| compound | space group | case | method | remark | result | expt. |
|---|---|---|---|---|---|---|
| Hf2ZrSe5Te | Cm | sheet, 2 layers | PBE+D3(BJ) | - | mean distance to the nearest neighbour 2.684 Å; height between the outermost atoms 9.705 Å; mean spacing of the layers 6.226 Å | - |
| ZrS | P4/nmm | - | PW91 | - | calculated band gap 0.00 eV | ZrS (NaCl type, Fm-3m): band gap 0 eV (a metal, no gap) |
| HfSnTeSSe2 | P1 | - | GGA-PBEsol | - | calculated band gap 0.58 eV | - |
| NbWMo2S8 | P1 | neutral S vacancy (site 3 of 8), 24-atom cell, from the pure elements | MACE-MPA-0 (machine-learned potential) | doubtful: it includes the strain energy of another functional's geometry | formation energy 2.89 eV | - |
| O₄Pb₃Zn | P4mm | In dopant on a Pb site (site 3 of 3), 8.33% In substitution | PBEsol+D3 | - | net spin moment of the cell 0.999 μB; largest spin moment on one atom 0.171 μB | - |
| Sr2PbO4-type Cd₂O₄Sn | - | (010) surface, 10.0-Å-thick slab | PBE+D3(BJ) | doubtful: it includes the strain energy of another functional's geometry | surface energy 1.16 J/m² | - |
| chalcopyrite As₂CdSn | I-42d | (110) surface, 8.6-Å-thick slab | GGA-PBE | doubtful: it includes the strain energy of another functional's geometry | surface energy 0.44 J/m² | - |
| Ge₈S₂Se₃Te₃ | Pm | neutral interstitial Te, 32-atom cell, chemical potentials of the pure elements | PET-OMAD-S (machine-learned potential) | doubtful: it includes the strain energy of another functional's geometry | formation energy 1.02 eV | - |
| Ca3LaIn4 | I-4m2 | - | PET-OMat-S (machine-learned potential) | - | transverse speed of sound in a polycrystal 2.053 km/s; elastic Debye temperature 219.7 K | - |
| As₅Ga₆Sb | R3 | Ge dopant on a Ga site (site 3 of 4), substituted fraction x = 1/12 | GGA-PBEsol | - | substitution energy 1.21 eV | - |
| ScInGa2O6 | R3 | Cd substituting for In, 1 in 4 | GGA-PBE | - | lattice constant a 5.290 Å; lattice constant c 14.01 Å; mean distance from the doped site to its 6 nearest neighbours 2.286 Å; change in volume per atom 0.358 % | - |
| Ag | - | Pd on a lattice site, substituted fraction x = 1/27 | DFT-LDA | - | substitution energy -0.14 eV | - |
| α-NiS | P63/mmc | (10-10) surface, 9.0 Å film | GGA-PBE | - | mean distance to the nearest neighbour 2.337 Å; distance between the film's outermost nuclei 7.838 Å; shortest distance between two atoms 2.323 Å | - |
| BrOV | - | nanosheet | GGA-PBE | - | work function 4.89 eV | - |
| GeO₄Si | Cmmm | - | PBE+D3(BJ) | - | calculated band gap 3.17 eV | - |
| Hf₂S₃Sn₂Te₅ | Pm | - | r²SCAN+D3(BJ) | - | volume 29.3 Å³ per atom | - |